DFT results

| Formula | Symmetry | Method | Heat of formation [eV per atom] |
|---|---|---|---|
| ZrLa$_2$S$_5$ | Pnma, #62 | rVV10 | -2.10 |